We ran LDA on Ag₃Cu₃N₂ (space group P4̄m2) (+1.5% [110] uniaxial strain) and found that its effective mass of electrons is 0.62 m_e.

We ran rev-vdW-DF2 on F₂HP (space group P2₁2₁2₁) ((001) plane strained biaxially by +1%) (remark: doubtful) and found that its effective mass of electrons is 1.02 m_e.